Computed values

GFN1-xTB (tight binding) run on SnSi4C5 in #160, under +2.25% shear between [1-100] and [0001] finished: computed smallest direct gap = 2.534 eV
DFT (PBE) run on Ta3NbCr2N6 in #6, ferromagnetically ordered finished: density of states within about 0.4 eV of the Fermi level = 0.421 states/eV per atom, spin polarisation near the Fermi level = 63.12 %, largest spin moment on one atom = 1.507 μB
DFT (PBEsol) run on MgCd3S2Se2 in #156 finished: volume = 25.8 Å³ per atom
PET-OMAD-S (machine-learned potential) run on BaTaO3 in #221, +3% biaxial strain in (111), no Poisson relaxation finished: energy relative to the unstrained cell = 30.74 meV/atom, mean in-plane stress, positive in tension = 11.31 GPa